First-principles data

Crystal & System & Functional & Remark & Result \\
\hline
diamond(111):H with one H bonded to every top-layer C & C atom (in C3H9Si; bonded to 3 H and Si; one of 3 alike) of the adsorbed product of the step C-H* + SiMe3(NMe2) → C-SiMe3* + HNMe2, surface coverage 1.14 nm⁻² & r2SCAN ΔSCF on r2SCAN+rVV10 geometries & not checked against measurements; the product may have lower forms & core-level C 1s binding-energy shift (relative to C bonded to 3 H and Si in gaseous SiMe3(NMe2)) -1.33 eV; initial-state part of the C 1s shift (relative to C bonded to 3 H and Si in gaseous SiMe3(NMe2)) 0.12 eV; final-state (screening) part of the C 1s shift (relative to C bonded to 3 H and Si in gaseous SiMe3(NMe2)) -1.45 eV \\
Si(100)-(2×1), with one OH and one H on each dimer, and every OH on the same side of the row & C atom (in a molecule with no bond to the surface; bonded to 3 H and Si; one of 3 alike) of intact adsorbed SiMe3(OMe), coverage 0.85 per nm² & PBEsol ΔSCF on r2SCAN+rVV10 geometries & not checked against measurements; the surface is metastable, as it has a lower form & core-level C 1s binding-energy shift (relative to C bonded to 3 H and Si in gaseous SiMe3(OMe)) -0.36 eV \\
fluorinated monoclinic HfO2(-111), with 18.3 F per nm² & C atom (bonded to 3 H, and to Hf of the surface) of intact adsorbed AlMe3, coverage 0.76 per nm² & HSE06 ΔSCF on r2SCAN+rVV10 geometries & not checked against measurements; the surface is metastable, as it has a lower form; partly dissociated, with a bond stretched by over 18%; at best metastable, as a reacted form is lower; a bond of the surface opens & core-level C 1s binding-energy shift (relative to C bonded to 3 H and Al in gaseous AlMe3) 0.76 eV \\
dried amorphous SiO$_{2}$ surface with strained, exposed Si and a free OH density of 1.4 nm⁻² & C atom (in C2H6N; bonded to 3 H and N; one of 2 alike) of reacted Ta(NMe2)5 (split into C8H24N4Ta (on O) and C2H6N (on Si)), surface coverage 0.69 nm⁻² & PBEsol ΔSCF on r2SCAN+rVV10 geometries & not checked against measurements; one small patch, and a learned potential made the glass; the surface is metastable, as it has a lower form; other products may be lower & core-level C 1s binding-energy shift (relative to C bonded to 3 H and N in gaseous Ta(NMe2)5) 0.86 eV \\
adsorbate-free β-Si$_{3}$N$_{4}$(10-10) & C atom (in CH3; bonded to 3 H, and to Si of the surface; one of 2 alike) of reacted AlMe3 (split into CH3Al (on N) and 2 × CH3 (on Si)), surface coverage 0.76 nm⁻² & r2SCAN ΔSCF on r2SCAN+rVV10 geometries & not checked against measurements; other products may be lower & core-level C 1s binding-energy shift (relative to C bonded to 3 H and Al in gaseous AlMe3) 0.66 eV; initial-state part of the C 1s shift (relative to C bonded to 3 H and Al in gaseous AlMe3) 1.68 eV; final-state (screening) part of the C 1s shift (relative to C bonded to 3 H and Al in gaseous AlMe3) -1.02 eV \\
bare Ir(111) slab & C atom (in a molecule with no bond to the surface; bonded to 3 H and C; one of 4 alike) of intact adsorbed SiH3(NiPr2), surface coverage 0.98 nm⁻² & r2SCAN ΔSCF on r2SCAN+rVV10 geometries & not checked against measurements; at best metastable, as a reacted form is lower & core-level C 1s binding-energy shift (relative to C bonded to 3 H and C in gaseous SiH3(NiPr2), after adding the adsorbate-free surface's work function) -1.24 eV; initial-state part of the C 1s shift (relative to C bonded to 3 H and C in gaseous SiH3(NiPr2), after adding the adsorbate-free surface's work function) 0.70 eV; final-state (screening) part of the C 1s shift (relative to C bonded to 3 H and C in gaseous SiH3(NiPr2), after adding the adsorbate-free surface's work function) -1.94 eV \\
adsorbate-free cubic-phase TaN(100) with structural distortion & C atom (bonded to 3 H and Ga, and to Ta of the surface; one of 2 alike) of intact adsorbed GaMe3, surface coverage 0.65 nm⁻² & r2SCAN ΔSCF on r2SCAN+rVV10 geometries & not checked against measurements; the thin slab distorts; the surface is metastable, as it has a lower form; the slab is probably too thin, so it may be 0.4 eV off & core-level C 1s binding-energy shift (relative to C bonded to 3 H and Ga in gaseous GaMe3, after adding the adsorbate-free surface's work function) -1.49 eV; initial-state part of the C 1s shift (relative to C bonded to 3 H and Ga in gaseous GaMe3, after adding the adsorbate-free surface's work function) 0.83 eV; final-state (screening) part of the C 1s shift (relative to C bonded to 3 H and Ga in gaseous GaMe3, after adding the adsorbate-free surface's work function) -2.32 eV \\
bare amorphous Al$_{2}$O$_{3}$ substrate & C atom (bonded to 2 O and C) of intact adsorbed acetic acid, surface coverage 0.90 nm⁻² & r2SCAN ΔSCF on r2SCAN+rVV10 geometries & not checked against measurements; one small patch, and a learned potential made the glass; at best metastable, as a reacted form is lower; less sure, as electrons probably drifted into a level that the hole pulls down & core-level C 1s binding-energy shift (relative to C bonded to 2 O and C in gaseous AcOH) 0.62 eV; final-state (screening) part of the C 1s shift (relative to C bonded to 2 O and C in gaseous AcOH) -1.58 eV \\
bare Cu(111) & C atom (bonded to 3 H and O; one of 3 alike) of intact adsorbed Si(nPr)(OMe)3, coverage 0.67 per nm² & RPBE ΔSCF on r2SCAN+rVV10 geometries & not checked against measurements & core-level C 1s binding-energy shift (relative to C bonded to 3 H and O in gaseous Si(nPr)(OMe)3, a mean over 3 such atoms, after adding the adsorbate-free surface's work function) -0.90 eV \\
bare W(110) slab & C atom (in C5H5; bonded to H and 2 C, and to W of the surface; C-C 1.47 to 1.49 Å, C-surface W 2.13 Å; one of 2 alike) of the adsorbed product of the step CoCp2 → Co(C5H5)* + C5H5*, surface coverage 0.88 nm⁻² & r2SCAN ΔSCF on r2SCAN+rVV10 geometries & not checked against measurements; the product may have lower forms & core-level C 1s binding-energy shift (relative to C bonded to 4 H in gaseous CH4, after adding the adsorbate-free surface's work function) -2.27 eV; initial-state part of the C 1s shift (relative to C bonded to 4 H in gaseous CH4, after adding the adsorbate-free surface's work function) 1.93 eV; final-state (screening) part of the C 1s shift (relative to C bonded to 4 H in gaseous CH4, after adding the adsorbate-free surface's work function) -4.20 eV \\
Ru(0001) fully covered with fcc-site H & C atom (bonded to 3 H and N; one of 2 alike) of intact adsorbed SiH3(NMe2), surface coverage 0.99 nm⁻² & RPBE ΔSCF on r2SCAN+rVV10 geometries & not checked against measurements & core-level C 1s binding-energy shift (relative to C bonded to 3 H and N in gaseous SiH3(NMe2), after adding the adsorbate-free surface's work function) -1.01 eV \\
hydroxylated monoclinic ZrO$_{2}$(-111) surface (4.5 bridging OH/nm²) & C atom (in C6H16HfN2; bonded to 3 H and N; one of 2 alike) of the adsorbed product of the step O-H* + O-Hf(NEtMe)3* → (O)2Hf(NEtMe)2* + HNEtMe (earlier: Hf(NEtMe)4 binds at O-H and loses NEtMe as HNEtMe), surface coverage 0.75 nm⁻² & r2SCAN ΔSCF on r2SCAN+rVV10 geometries & not checked against measurements; the product may have lower forms & core-level C 1s binding-energy shift (relative to C bonded to 3 H and N in gaseous Hf(NEtMe)4, a mean over 4 such atoms) -0.80 eV; initial-state part of the C 1s shift (relative to C bonded to 3 H and N in gaseous Hf(NEtMe)4, a mean over 4 such atoms) 0.02 eV; final-state (screening) part of the C 1s shift (relative to C bonded to 3 H and N in gaseous Hf(NEtMe)4, a mean over 4 such atoms) -0.82 eV \\
Mo(110), with half a layer of O in threefold hollows (2×1) & C atom (in C2H6N; bonded to 3 H and N; one of 2 alike) of reacted ZrCp(NMe2)3 (split into C9H17N2Zr (on Mo and O) and C2H6N (on Mo)), coverage 0.89 per nm² & RPBE ΔSCF on r2SCAN+rVV10 geometries & not checked against measurements; other products may be lower & core-level C 1s binding-energy shift (relative to C bonded to 3 H and N in gaseous ZrCp(NMe2)3, after adding the adsorbate-free surface's work function) -0.55 eV \\
bare Co(0001) slab & C atom (in CO; bonded to O, and to 3 Co of the surface) of reacted COS (split into CO (on Co) and S (on Co)), surface coverage 1.19 nm⁻² & RPBE ΔSCF on r2SCAN+rVV10 geometries & not checked against measurements; other products may be lower & core-level C 1s binding-energy shift (relative to C bonded to O and S in gaseous COS, after adding the adsorbate-free surface's work function) -5.12 eV \\
clean wz-ZnO(10-10) surface & C atom (in C9H17N2Zr; bonded to 3 H and N; one of 4 alike) of the adsorbed product of the step ZrCp(NMe2)3 → Zr(C5H5)(NMe2)2* + NMe2*, surface coverage 0.75 nm⁻² & HSE06 ΔSCF on r2SCAN+rVV10 geometries & not checked against measurements; the product may have lower forms & core-level C 1s binding-energy shift (relative to C bonded to 3 H and N in gaseous ZrCp(NMe2)3) -0.06 eV \\
pristine AlN(10-10) & C atom (bonded to 3 C) of adsorbed Pt(MeCp)Me3 (with a ligand detached from its metal), surface coverage 1.08 nm⁻² & r2SCAN ΔSCF on r2SCAN+rVV10 geometries & not checked against measurements; partly dissociated, with a bond stretched by over 18% & core-level C 1s binding-energy shift (relative to C bonded to 3 C and Pt in gaseous Pt(MeCp)Me3) -1.01 eV; initial-state part of the C 1s shift (relative to C bonded to 3 C and Pt in gaseous Pt(MeCp)Me3) 0.22 eV; final-state (screening) part of the C 1s shift (relative to C bonded to 3 C and Pt in gaseous Pt(MeCp)Me3) -1.23 eV \\